Computed values

With PBEsol, we obtain for an ordered In$_{0.4}$Ga$_{0.6}$As(100) slab (#5) (9.2 Å film) an ionization potential of 4.68 eV.